DFT results

We ran r2SCAN on Ni2CuB2 in P4/mbm and found that its electron occupation of the 3d subshell per nickel atom is 8.8, its normalized first moment of the occupied Ni 3d projected density of states about EF is -2.62 eV, its electron occupation of the 3d subshell per copper atom is 9.6, its normalized first moment of the occupied Cu 3d projected density of states about EF is -3.57 eV, its electron occupation of the 2p subshell per boron atom is 2.8 and its normalized first moment of the occupied B 2p projected density of states about EF is -5.24 eV.